Computed values

- trigonal La$_5$YO$_9$ in P3m1, -1.5% (11$\bar{2}$0) biaxial strain: PBE energy difference ΔE with respect to the unstrained lattice 3.318 meV per atom, half-trace of the in-plane stress tensor (compression negative) -2.157 GPa
- dhcp Al in P63/mmc: PBE lowest Γ-point phonon frequency excluding acoustic modes (imaginary reported as negative) 79.82 cm-1